Formula & Symmetry & Case & Functional & Remark & Result \\
\hline
amorphous InGaZnO4 with a surface OH density of 6.9 nm⁻² & - & reaction O-H* + SiH2I2 → O-SiH2I* + HI (first ligand exchange), cell area 1.16 nm² & r2SCAN+rVV10 & one patch of a glass that a learned potential made & E_HOMO (slab, vs. vacuum, before reaction) -5.86 eV; position of the initial slab's lowest empty electronic state relative to E_vac -3.99 eV; vacuum-aligned highest occupied eigenvalue of the slab in the final state without any gas-phase product -6.06 eV; energy of the slab's lowest unoccupied state relative to the vacuum level after reaction and removal of any gas-phase product -4.25 eV \\
near-interfacial C atom occupying one Si site in a stack of SiO2 on the polar planes of 4H-SiC & - & distance from interface 2 3.8 Å, within 4H-SiC, (000-1) C-face in contact with SiO2 & TASK & one site in one model; shallow levels aren't counted & stable net charge throughout the forbidden gap of the 4H polytype of SiC 0.00 e \\
reaction Co(CO)3(NO)* → Co(CO)3* + NO* on the Al/Co termination of CoAl(110) precovered by CH3 at 4.4 per nm² & - & supercell area of 0.91 nm² & optB88-vdW//rev-vdW-DF2 & the same calculation in rev-vdW-DF2 missed its lab check on clean surfaces' barriers; the barrier may be too high, as the path starts above the reactants' lowest state; the saddle has no imaginary mode on a rigid slab; the layer rearranges into a higher form than its reference, and a lower one may exist & ETS relative to the gas-phase reactant -1.90 eV \\
sixth transition state in the aqueous cleavage of the Ge-O bond of Ge(OH)F2-OGe(OH)3 (a cluster model of GeO2) by HF2⁻ & - & 3 further explicit waters, etchant at 1 mol/L, associative path; at this point: Ge-O breaks & ωB97M-V/SMD//B3LYP-D4 & - & Wiberg bond order (WBO) of the germanium–oxygen bond to the leaving group 0.04; intrinsic atomic orbital partial charge on the central germanium atom 1.90 e; IAO charge on the leaving O -0.88 e \\
the reaction CH3C(O)2CHC(CH2)O* → CH3C(O)2CHC(CH)O* + H* on Rh(100) & - & - & harmonic transition-state theory on RPBE//rev-vdW-DF2 & - & base-10 logarithm of the forward reaction rate constant in s⁻¹ at 200 °C 6.0; base-10 logarithm of the forward reaction rate constant in s⁻¹ at 300 °C 7.3; base-10 logarithm of the forward reaction rate constant in s⁻¹ at 400 °C 8.2; log10 of the backward rate constant in site⁻¹ s⁻¹ at 300 °C and unit coverages 8.2 \\
reaction MoO2(CH3)I* + H* → MoO2I* + CH4* on the Mo(111) surface & - & - & rev-vdW-DF2 & this method missed its lab check & activation energy relative to the separately adsorbed reactants 0.93 eV \\
Zn2SnO4 (P4122) with substitutional Zr_Zn on 3.12% of Zn sites, 7.7×10²⁰ /cm³ & - & neutral dopant in a periodic supercell, site coordinated by 6 O, undoped r2SCAN lattice parameters, site symmetry 2, without SOC & LAK on r2SCAN geometries & the same calculation in HSE06 missed its lab check; another form is close in energy, and other methods may prefer it & computed dopant-induced band-gap change ΔEg between host-derived band edges -0.024 eV \\
clean C54 TiSi2(001) surface & - & surface Si atom (bonded to 3 Ti, and to O of the adsorbate; 0.1 Å above the adsorbate-free surface's top heavy atom) beside reacted MoOCl4 (split into Cl2Mo (on Si and Ti), O (on Si and Ti) and 2 × Cl (on Ti)), coverage 0.64 × 10¹⁴ cm⁻² & r2SCAN+rVV10 & the thin slab distorts; the surface is metastable, as it has a lower form; other products may be lower & shortest Si–Ti bond length 2.65 Å; maximum Si–Ti bond length 3.00 Å; substrate–adsorbate bond distance d(Si–O) 1.71 Å \\
Ga_Si near the interface of the Si3N4-capped polar faces of Al0.25Ga0.75N & - & within amorphous Si3N4, 1.9 Å from interface 1 (Al0.25Ga0.75N (0001), metal face, against Si3N4), 4 N neighbours at the site & HSE06 & one site in one model; a metastable level; the defect moves or rebonds away from this site; this method missed its lab check; includes rebonding & vertical charge transition level above the Al0.25Ga0.75N VBM (charge 0 → -1) 2.40 eV; Franck-Condon relaxation energy in charge state -1 after the vertical transition from 0 1.32 eV; configuration-coordinate difference ΔQ between the 0 and -1 charge states 9.5 amu^½ Å \\
amorphous In-Ga-Zn-O (In:Ga:Zn = 2:3:1) & - & O atom (of a hydroxyl; neighbours Ga at 1.95 Å (which has 5 O), In at 2.18 Å (6 O), In at 2.51 Å (5 O); H at 0.982 Å; 0.98 Å from the defect) at interstitial H (charge -1; as a hydroxyl; nearest metals Ga at 2.5 Å, In at 2.6 Å, In at 2.7 Å, In at 3.0 Å and In at 3.2 Å) & r²SCAN & not checked against measurements; a learned potential made the glass; it may ionize in a larger cell; metals trap two of the electrons, and in HSE06 such forms are almost never as stable as charge +1; without the cell's charged background, about 0.2 eV higher per unit of positive charge; with the core hole its sign may differ & O 1s BE shift (initial state only) vs. mean O BE of the defect-free film 0.93 eV; ΔEB(O 1s, initial state) with respect to the same site in the defect-free cell 1.75 eV \\
cubic yttrium sesquioxide & No. 206 & Zr–vacancy defect pair (Zr_Y–Va_Y), charge -1, spin 1/2, on the Y site with 6 O at a mean 2.28 Å and the Y site with 6 O at a mean 2.28 Å, about C1 symmetry, nucleus: O with 4 Y at 2.26 to 2.37 Å, 2.76 Å from the atom with the most spin & HSE06 & this charge is never the stable one & p-orbital spin population in the atom's PAW sphere 0.038 electrons \\
bare α-quartz SiO2(0001) surface, its dangling bonds closed by Si–O–Si bridges, with HF added (7.0 per nm²) & - & recoil ejection of H2O from the surface, H2O given 0.8502 eV along the outward surface normal as one unit, without covalent bonds to the substrate, O 0.60 Å beneath the top atom, 1.44 nm² cell, T = 0 K, one MD run & r2SCAN molecular dynamics & may be off, as the trajectory didn't conserve energy well & magnetic moment summed over the atomic spheres of the H2O at 17.8 fs 0.00 μ_B; magnetic moment summed over the atomic spheres of the H2O at 37.3 fs 0.00 μ_B; magnetic moment summed over the atomic spheres of the H2O at 59.8 fs 0.00 μ_B; magnetic moment summed over the atomic spheres of the H2O at 85.3 fs 0.00 μ_B \\